Calculated properties

* reaction MoH2(Cp)* → MoH(Cp)* + H* on Mo(110): harmonic transition-state theory on RPBE//rev-vdW-DF2 (remark: an adsorbate's ring lies on the surface, and has nearly left its metal) log10 of the backward rate constant in s⁻¹ (300 °C, per site at unit coverages) 13.1
* reaction H2* → 2 H* on Al-terminated RuAl(100) precovered with 3.7 N(CH3)2 per nm², surface cell area 1.07 nm²: harmonic transition-state theory on optB88-vdW//rev-vdW-DF2 (remark: the same calculation in rev-vdW-DF2 missed its lab check on clean surfaces' barriers; the layer has a lower arrangement that the search missed; counts from the reactant's rearranged layer) log10 of the backward rate constant in s⁻¹ (300 °C, per site at unit coverages) 1.7, log10 of the reaction probability per collision from the gas (300 °C, if the layer doesn't block it) -9.7
* AlH(CH3)2* → Al(CH3)2* + H* on NiAl(110) (Al/Ni-terminated) with 2.4 nm⁻² of preadsorbed acetylacetonate, 1.64 nm² cell, acac: acetylacetonate: harmonic transition-state theory on r2SCAN+rVV10//rev-vdW-DF2 (remark: the same calculation in rev-vdW-DF2 missed its lab check on clean surfaces' barriers; the layer rearranges into a lower form than its reference) log10 of the backward rate constant in s⁻¹ (300 °C, per site at unit coverages) 7.4
* reaction Si2H6* → 2 SiH3* on Si-terminated PtSi(011) (axes b < a < c) precovered with 5.1 F per nm², surface cell area 1.58 nm²: harmonic transition-state theory on rev-vdW-DF2 (remark: this method missed its lab check on clean surfaces' barriers; only an estimate, as no saddle converged) log10 of the backward rate constant in s⁻¹ (300 °C, per site at unit coverages) -6.8, log10 of the reaction probability per collision from the gas (300 °C, if the layer doesn't block it) -17.0
* reaction Rh(chd)* + O* → Rh(cyclo[CH2CHCHCHCHCH])* + OH* on Rh(211), chd: 1,3-cyclohexadiene: harmonic transition-state theory on r2SCAN+rVV10//rev-vdW-DF2 (remark: the same calculation in rev-vdW-DF2 missed its lab check on barriers; an adsorbate's ring lies on the surface, and has nearly left its metal; the slab's lower magnetic state isn't used) log10 of the backward rate constant in s⁻¹ (300 °C, per site at unit coverages) -3.8
* reaction Al(N(CH3)2)2(Cp)* → Al(N(CH3)2)2* + (Cp)* on Al/Cu-terminated θ-CuAl2(101): harmonic transition-state theory on RPBE//rev-vdW-DF2 (remark: the saddle has no imaginary mode on a rigid slab) log10 of the backward rate constant in s⁻¹ (300 °C, per site at unit coverages) 10.0, log10 of the reaction probability per collision from the gas (300 °C) -6.3
* CH3CH2OH(a) → CH3CHOH(a) + H(a) on the Ir(111) surface with a preadsorbed chlorine density of 7.8 atoms/nm², surface cell area 1.03 nm²: harmonic transition-state theory on r2SCAN+rVV10//rev-vdW-DF2 (remark: the same calculation in rev-vdW-DF2 missed its lab check on clean surfaces' barriers; the search may have missed a lower arrangement of the layer; the barrier may be too low, as DFT didn't follow the whole path) log10 of the backward rate constant in s⁻¹ (300 °C, per site at unit coverages) 11.8, log10 of the reaction probability per collision from the gas (300 °C, if the layer doesn't block it) -5.9
* reaction AlH(CH3)2* → AlH(CH3)* + CH3* on Al-terminated γ-TiAl(110) precovered with 17.5 Al per nm², surface cell area 1.37 nm²: harmonic transition-state theory on RPBE//rev-vdW-DF2 (remark: the barrier may be far too high, as the top wasn't joined to the reactant; no saddle, as the path falls straight to the products) log10 of the backward rate constant in s⁻¹ (300 °C, per site at unit coverages) 7.4, log10 of the reaction probability per collision from the gas (300 °C) -2.5
* SiHCl3* → SiHCl2* + Cl* over RuSi(110) in the CsCl structure type, Ru/Si-terminated, carrying 2.1 TMM/nm², 0.97 nm² cell, tmm: trimethylenemethane: harmonic transition-state theory on RPBE//rev-vdW-DF2 log10 of the backward rate constant in s⁻¹ (300 °C, per site at unit coverages) -2.8, log10 of the reaction probability per collision from the gas (300 °C, if the layer doesn't block it) -16.3
* decomposition of surface-bound CH3CH2I to surface-bound CH2CH2I and H on Ru(0001) with 9.8 coadsorbed CO per nm², surface cell area 1.02 nm²: harmonic transition-state theory on RPBE//rev-vdW-DF2 (remark: an adsorbed state may be short-lived; only an estimate, as no saddle converged; further bonds break past the saddle) log10 of the backward rate constant in s⁻¹ (300 °C, per site at unit coverages) 10.1
* SiH2Cl2(ads) → SiH2Cl(ads) + Cl(ads) over EtCp-precovered (1.9 per nm²) Ni/Si-terminated NiSi(111), surface cell area 1.54 nm²: harmonic transition-state theory on rev-vdW-DF2 (remark: this method missed its lab check on clean surfaces' barriers; only an estimate, as no saddle converged) log10 of the backward rate constant in s⁻¹ (300 °C, per site at unit coverages) -0.3
* the reaction NH3* + I* → NH2* + HI* on Al/Cu-terminated η2-CuAl(001) (axes b < c < a): harmonic transition-state theory on RPBE//rev-vdW-DF2 log10 of the backward rate constant in s⁻¹ (300 °C, per site at unit coverages) 10.3